Simulation summary

HfSnGe4Si2O16 in Cm, -3% biaxial strain in the (100) plane / PET-OMAD-S (machine-learned potential) / energy relative to the unstrained cell: 28.89 meV/atom / mean in-plane stress, positive in tension: -16.07 GPa
intermetallic NbW in No. 65, at 12 GPa / PET-OMat-S (machine-learned potential) / lowest optical phonon at the zone centre (negative if imaginary): 161.4 cm⁻¹
barium tin titanium oxide (Ba₂SnTiO₆) in No. 123, -3% biaxial strain in the (110) plane / DFT-PBEsol / lattice constant a: 5.711 Å / lattice constant c: 3.951 Å / density: 6.932 g/cm³ / mean distance to the nearest neighbour: 2.127 Å / shortest distance from Sn to its first shell of neighbours: 1.975 Å / longest distance from Sn to its first shell of neighbours: 2.125 Å
La4AgNiO8 in Cmmm / DFT (r2SCAN) / magnetic moment: 0.07 μB/atom